Calculated properties

Formula, Symmetry, Case, Method, Remark, Net spin on the atom (in its Voronoi cell) [electrons]
HfO2, Pca21, "Sr on Hf's site next to Ta on Hf's site, charge -2, spin 1/2, about C1 symmetry, nucleus: Ta with 7 O at 1.90 to 2.30 Å, part of the defect and with the most spin", DD-PBE0 on HSE06 geometries, the electron may be partly the host's own, 0.703
4H-carborundum, -, "substitutional scandium on the silicon site neighboring the fluorine interstitial (Sc_Si–F_i), 4H polytype, charge -1, spin 1/2, on the quasi-cubic site of Si, about C1 symmetry, nucleus: C with 3 Si at 1.81 to 1.92 Å and 1 Sc at 2.26 Å, with the most spin", r²SCAN on HSE06 geometries, this charge is never the stable one, 0.578